DFT results

formula & system & method & remark & result \\
\hline
thermal atomic layer deposition of CoSi on the Co/Si-terminated (100) surface of CoSi by sequential exposure to Co(acac)2, SiCl$_4$ and H$_2$ & doses: 10 Pa for 2 s then 100 Pa for 10 s then 100 Pa for 10 s, with 5 s purges, acac: acetylacetonate & a mean-field microkinetic model on r²SCAN+rVV10//rev-vdW-DF2 (worse than guessing on published processes) & this model missed its lab check; growth from the precursor alone may be false; the model has no sink for the precursor's carbon, so any that stays limits growth; some by-products' volatility is assumed; the precursor may be bound too weakly, as this method favours another spin; the slab's lower magnetic state isn't used; self-limited growth, with solid SiC favoured & net growth per cycle of cobalt at a deposition temperature of 400 °C 1.2 atoms/nm²; net growth per cycle of silicon at a deposition temperature of 400 °C 1.2 atoms/nm² \\
thermal ALD of CoSi$_2$ on Si-terminated CoSi$_2$(111) using Co(Me-amd)2 followed by SiH$_3$N(CH$_3$)$_2$ & doses: 10 Pa for 2 s then 100 Pa for 10 s, with 5 s purges, Me-amd: N,N'-dimethylacetamidinate & a mean-field microkinetic model on rev-vdW-DF2 (worse than guessing on published processes) & this model missed its lab check; growth from the precursor alone may be false; the precursor already loosens a ligand as it lands; the model has no sink for the precursor's carbon, so any that stays limits growth; self-limited growth; the amount may depend on the film's assumed reach & net growth per cycle of cobalt at a deposition temperature of 300 °C 27 atoms/nm²; net growth per cycle of silicon at a deposition temperature of 300 °C 53 atoms/nm² \\